- FeB-type TiSi (space group Pnma): RPBE DOS near E_F (about ±0.2 eV) 0.287 states/eV per atom
- CoFe (space group Cmmm), (010) surface, 8.0 Å film: DFT-PBEsol DOS near E_F (about ±0.2 eV) 0.936 states/eV per atom, near-E_F spin polarization -64.98 %, maximum site-projected spin moment 2.808 μB
- monoclinic Ni3Al4 (110) surface (space group C2/m), thickness t = 3.6 Å: DFT-PBEsol DOS near E_F (about ±0.2 eV) 0.634 states/eV per atom
- rhombohedral PdNi4 (10-11) surface (space group R-3m), thickness t = 4.5 Å: DFT-PBE DOS near E_F (about ±0.2 eV) 1.865 states/eV per atom, near-E_F spin polarization -80.79 %, maximum site-projected spin moment 0.876 μB